formula, space group, system, functional, remark, result
reaction 3 Mo(CO)6(g) + 2 SiH2Cl2(g) → Mo3Si(s) + SiCl4(g) + 18 CO(g) + 2 H2(g), -, -, ωB97M-V with measured sublimation enthalpies and rev-vdW-DF2's formation energy of the solid, this method missed its lab check, reaction enthalpy at 298 K 5.06 eV
regular As-As bond near the Al2O3/As-terminated GaAs(001) interface, -, "1.0 Å into the GaAs from interface 1, the upper As-terminated (001) face of GaAs against Al2O3, total charge 0, reaction: As-As + H2 → As-H + H-As", RPBE, one path at one site in one model; not checked against measurements, energy of the initial state relative to the neutral site alone and H2 in the gas 0.45 eV; energy of the transition state relative to the neutral site alone and H2 in the gas 1.78 eV; energy of the final state relative to the neutral site alone and H2 in the gas 0.99 eV
beta-Si3N4, "P63/m, hexagonal", "P-for-Si substitution adjacent to the N vacancy, most favourable atomic arrangement for each defect charge", DD-r2SCAN, not checked against measurements, "relaxation volume (charge 0) -3.7 Å³; slope of the formation energy with tensile biaxial strain in the (001) plane (charge 0) 236 meV/%; slope of the formation energy with tensile strain under uniaxial stress along [100] (charge 0, minimum over orientations) 30 meV/%; slope of the formation energy with tensile strain under uniaxial stress along [100] (charge 0, maximum over orientations) 101 meV/%"
fcc Rh(111) with one adsorbed Cl atom per cell, -, 100 Å² surface cell, PBEsol + Boltzmann transport, the same calculation in r2SCAN missed its lab check, "diffuseness 1 - p of electron scattering (share of drift momentum lost, 0 if specular) 0.749; added resistivity times thickness per surface of a thick film 3.91 μΩ cm nm; diffuse-scattering cross-section per defect 12.7 Å²; rise in resistivity times thickness over the clean surface's, scaled to one defect per nm² 0.66 μΩ cm nm"
c-Si, -, "substitutional Mn atom, charge +1, spin 1, about Td symmetry, nucleus: Si with 4 Si at 2.36 Å, 7.69 Å from the atom with the most spin, mean of 12 alike", r2SCAN on HSE06 geometries, may be spin-contaminated; the isotropic part lacks core polarization, isotropic ²⁹Si hyperfine coupling a 1.48 MHz; axial ²⁹Si hyperfine coupling b (A∥ = a + 2b) 0.69 MHz
a-InGaZnO4 (cooling rate 270 K/ps), -, "O atom (neighbours Ga at 1.78 Å (which has 4 O), Zn at 1.91 Å (4 O), Zn at 2.03 Å (3 O); 2.67 Å from the defect) at an O vacancy holding one H (charge -1; as H on metal; the missing O was bonded to 1 In, 1 Ga and 2 Zn; nearest metals Zn at 1.8 Å, In at 2.0 Å, Ga at 2.2 Å, Zn at 2.3 Å and In at 3.4 Å)", r2SCAN ΔSCF, "not checked against measurements; a learned potential made the glass; it may ionize in a larger cell; metals trap two of the electrons, and in HSE06 such forms are almost never as stable as charge +1; includes a lasting rearrangement of the glass; without the cell's charged background, about 0.2 eV higher per unit of positive charge", core-level O 1s binding-energy shift (relative to its element's mean in the defect-free film) -0.25 eV
the reaction CH2C(O)O* + O* → CHC(O)O* + OH* on Ru(10-15), -, -, RPBE//rev-vdW-DF2, not checked against measurements, reaction energy (each species adsorbed separately) 0.66 eV
polar orthorhombic (Pca21) ZrO2 with N on 3.12% of the anion sites and compensating vacancies on 1.56% of the O sites, -, "stress-free, Zr32O61N2 cell, single domain, axis 1 the long one and 3 along the polarization as counted from fluorite", DFT-PBEsol, not checked against measurements, "piezoelectric constant d33 -1.6 pm/V; piezoelectric constant d31 -1.7 pm/V; piezoelectric constant d32 -3.0 pm/V; piezoelectric constant d15 -2.4 pm/V; piezoelectric constant d24 9.7 pm/V; piezoelectric constant d33,f of a clamped film (along c) -3.17 pm/V"
Si3N4/Al0.25Ga0.75N system (polar Al0.25Ga0.75N orientations), -, Si atom (bonded to 3 N at 1.86 to 2.04 Å; 0.0 Å from the defect's centre; 1.0 Å into the amorphous Si3N4 from the interface at the N face (000-1) of Al0.25Ga0.75N) at a Si dangling bond (backed by three N) (charge -1; 1.0 Å into the amorphous Si3N4 from the interface at the N face (000-1) of Al0.25Ga0.75N) in a stack, HSE06 ΔSCF, atoms' shifts narrowly missed their lab check; one small model of the interface; the frozen core made Si's shifts 12% too large in test molecules, core-level Si 2p binding-energy shift (relative to the mean line inside the amorphous Si3N4 without the defect) -1.87 eV
gaseous ZnClI, -, name: chloroiodozinc, B2GP-PLYP-D3(BJ)//ωB97X-D3(BJ), -, vertical ionization energy 10.06 eV
pristine α-Al2O3(0001), -, "ordered monolayer of the amine C6H7N (R-NH2 → RNH2*, R = phenyl), coverage 5.11 molecules nm⁻², 2 per surface cell", BEEF-vdW on rev-vdW-DF2 geometries, this kind of calculation missed its lab check; such changes were mostly too negative, "change in work function on coating (the step in the vacuum level, with no band bending) -3.20 eV"
α-GaN, -, "Ge-for-N substitution, M_tot = 3 μ_B at q = +2, M_tot = 2 μ_B at q = +1, metastable state at q = +1", DFT-r2SCAN, "the carrier changes its orbital on the way; such barriers missed their lab check, and real ones can be far lower", Marcus capture barrier (electron capture at charge +2) 1.30 eV; classical capture barrier from the configuration-coordinate curves (hole capture at charge +1) 0.01 eV; Marcus capture barrier (hole capture at charge +1) 0.01 eV
amorphous In-Ga-Zn-O (In:Ga:Zn = 5:1:6), -, "O atom (bonded to 2 In, 1 Ga and 1 Zn; 3.89 Å from the defect) at interstitial H (charge +1; as a hydroxyl; nearest metals Zn at 2.5 Å, Zn at 2.6 Å, In at 2.7 Å, In at 3.0 Å and Zn at 3.3 Å)", DFT-r2SCAN, "such values missed their lab check; a learned potential made the glass; the sign means little, as η is near 1", quadrupole coupling C_Q of ¹⁷O -2.95 MHz; field-gradient asymmetry η 0.91
α-cristobalite SiO2(101) surface with 4.9 single silanol groups per nm², -, "cell's unreacted O-H bonds (5, held in place) around the step Hf-O-H* + SiH3(NiPr2) → Hf-O-SiH3* + HNiPr2 (earlier: HfCl4 binds at O-H and loses Cl as HCl, then H2O replaces the grafted group's Cl with OH, releasing HCl (three times)), 1.6 nm² per periodic cell", PBEsol Born charges, "not checked against measurements; the product may have lower forms; rough, from few k-points", "summed infrared intensity of their stretches (after the step, field normal to the surface) 278 km/mol"
La_Al point defect in a-Al2O3 sandwiched by Mo(110) contacts, -, "interface 1, 2.7 Å from the electrode's outermost plane, site with 4 O neighbours, 8.9×10¹³ per cm²", DFT-r2SCAN, one site in one model; includes a wider rearrangement of the stack; only its sign was checked against measurements, shift of the electron barrier (positive if the effective work function rises) 0.15 eV
amorphous In-Ga-Zn-O (In:Ga:Zn = 4:2:3), -, "O atom (bonded to 3 In and 1 Zn; 3.47 Å from the defect) at interstitial H (charge -1; as a hydroxyl; nearest metals In at 2.6 Å, In at 2.8 Å, Zn at 2.8 Å, In at 2.9 Å and Zn at 3.0 Å)", DFT-r2SCAN, "not checked against measurements; a learned potential made the glass; it may ionize in a larger cell; metals trap two of the electrons, and in HSE06 such forms are almost never as stable as charge +1; without the cell's charged background, about 0.2 eV higher per unit of positive charge; with the core hole its sign may differ", initial-state O 1s binding-energy shift (relative to its element's mean in the defect-free film) -0.51 eV; initial-state O 1s binding-energy shift (relative to the same atom without the defect) -0.26 eV